crystal & space group & functional & remark & heat of formation [eV per atom] \\
\hline
Pb3Hf2TiO9 & P3m1 & MACE-MPA-0 (machine-learned potential) & - & -2.63 \\
LaRhGa & Amm2 & PET-OMat-S (machine-learned potential) & - & -0.76 \\
NaCuInGaTe4 & I-4 & PET-OMAD-S (machine-learned potential) & - & -0.34 \\
KNaS & P6_3/mmc & DFT (PBEsol) & - & -1.05 \\
SbTe5 & P2/m & optB86b-vdW & doubtful: it includes the strain energy of another functional's geometry & -0.01 \\
TiNb2Si2 & P4/mbm & r2SCAN meta-GGA & - & -0.82 \\
CaAg3Si2 & P6/mmm & PET-OMat-S (machine-learned potential) & - & -0.05 \\
Pd2InTi & P4/mmm & DFT (PBEsol) & - & -0.58 \\